Calculated properties

| crystal | space group | case | theory | remark | surface energy per unit area [J m-2] |
|---|---|---|---|---|---|
| (100)-oriented Al$_5$P$_3$As$_2$ surface | C2 | thickness t = 8.8 Å | DFT (LDA) | doubtful: it includes the strain energy of another functional's geometry | 1.53 |
| Zr8CN2 | C2/m | (001) surface, 9.7 Å film | hybrid DFT (HSE06) | doubtful: it includes the strain energy of another functional's geometry | 1.65 |
| Rh3CuZn2 | Cmmm | (010) surface, 12.6 Å film | HISS | doubtful: it includes the strain energy of another functional's geometry | 1.78 |
| Cs2NaFeH6 | P-3m1 | (11-20) surface, 6.2 Å film | PET-OMat-S (machine-learned potential) | - | 0.18 |
| (010)-oriented Cu$_2$ZnSiS$_3$Se surface | Cm | thickness t = 11.1 Å | DFT (r2SCAN) | - | 0.61 |
| (110)-oriented Ti$_5$In$_4$Ga surface | P4/mmm | thickness t = 4.1 Å | DFT (PBEsol) | - | 1.51 |
| (11$\bar{2}$0)-oriented CsSnSbBr$_6$ surface | P312 | thickness t = 3.7 Å | DFT (PBEsol) | - | 0.15 |
| (10$\bar{1}$0)-oriented U$_4$ReOsAl$_6$ surface | P$\bar{3}$m1 | thickness t = 9.0 Å | SevenNet-l3i5 (machine-learned potential) | - | 1.19 |
| (100)-oriented CdSbP surface | C2 | thickness t = 6.6 Å | MS0 | doubtful: it includes the strain energy of another functional's geometry | 0.63 |
| (001)-oriented SrRhAs surface | P2$_1$3 | thickness t = 9.7 Å | MACE-MPA-0 (machine-learned potential) | - | 0.74 |
| (11$\bar{2}$0)-oriented RbGdO$_2$ surface | R$\bar{3}$m | thickness t = 5.3 Å | DFT (LDA) | doubtful: it includes the strain energy of another functional's geometry | 1.22 |
| (0001)-oriented Pd$_3$Ag surface | P6$_3$/mmc | thickness t = 9.1 Å | MACE-MPA-0 (machine-learned potential) | - | 1.15 |
| (100)-oriented SrMg$_2$Ir$_2$ surface | I4/mmm | thickness t = 8.7 Å | N12 | - | 1.27 |
| Rh4Pt5Zn | P4/mmm | (101) surface, 5.4 Å film | HISS | doubtful: it includes the strain energy of another functional's geometry | 2.06 |
| (100)-oriented U$_2$Ir$_2$Sn surface | P4/mbm | thickness t = 3.8 Å | BEEF-vdW | doubtful: it includes the strain energy of another functional's geometry | 1.60 |
| (11$\bar{2}$0)-oriented CsMgTlCl$_6$ surface | P312 | thickness t = 6.6 Å | PET-MAD-S 1.6+D3(BJ) (machine-learned potential) | - | 0.22 |
| (001)-oriented Pb$_4$S$_3$Se surface | P2$_1$/m | thickness t = 11.9 Å | hybrid DFT (HSE06) | - | 0.11 |
| scandium monoselenide (ScSe) | P$\bar{6}$m2 | (11$\bar{2}$0) surface plane, thickness t = 5.4 Å | PET-MAD-S 1.6 (machine-learned potential) | - | 1.09 |
| (11$\bar{2}$0)-oriented LaAuO surface | R$\bar{3}$m | thickness t = 6.1 Å | hybrid DFT (HSE06) | - | 0.64 |
| lutetium scandate (LuScO$_3$) | P6$_3$/mmc | (11$\bar{2}$0) surface plane, thickness t = 3.5 Å | DFT (PBEsol) | - | 1.13 |
| PdAg4Zn5 | P4/mmm | (110) surface, 8.8 Å film | hybrid DFT (HSE06) | doubtful: it includes the strain energy of another functional's geometry | 0.96 |
| (11$\bar{2}$0)-oriented Ba$_2$TlPCl$_2$ surface | P$\bar{6}$m2 | thickness t = 4.4 Å | DFT (r2SCAN) | - | 0.36 |
| (11$\bar{2}$0)-oriented SrAl$_2$ surface | P6/mmm | thickness t = 11.6 Å | PET-OMat-S (machine-learned potential) | - | 0.97 |
| ZrRuIrAl | F-43m | (110) surface, 4.4 Å film | revTPSS | doubtful: it includes the strain energy of another functional's geometry | 2.32 |
| Ag2HgSnS3Te | Cm | (010) surface, 12.3 Å film | BEEF-vdW | doubtful: it includes the strain energy of another functional's geometry | 0.24 |
| (010)-oriented Ca$_2$N$_2$I surface | C2/c | thickness t = 6.1 Å | DFT (LDA) | doubtful: it includes the strain energy of another functional's geometry | 0.72 |
| HfZrNb2N4 | P3m1 | (11-20) surface, 4.6 Å film | DFT (PBEsol) | - | 2.67 |
| Au3Ag2 | I4/mmm | (110) surface, 8.1 Å film | r2SCAN+SOC | doubtful: it includes the strain energy of another functional's geometry | 1.08 |
| CaFeNiSi2 | I-4m2 | (100) surface, 5.8 Å film | hybrid DFT (HSE06) | doubtful: it includes the strain energy of another functional's geometry | 1.04 |
| (10$\bar{1}$0)-oriented ScZrIn surface | P6$_3$/mmc | thickness t = 17.3 Å | r2SCAN+D3(BJ)-ATM | doubtful: the cells may differ in a second way, such as a distortion that only some of them made, so their differences needn't come from the stated change | 1.60 |
| BaAgAsTe₃ | P2₁/m | (110)-oriented surface, t_film = 11.6 Å | r2SCAN+SOC | doubtful: it includes the strain energy of another functional's geometry | 0.29 |
| Ag2Cu3 | P4/nmm | (101) surface, 11.3 Å film | vdW-DF-cx | doubtful: it includes the strain energy of another functional's geometry | 1.76 |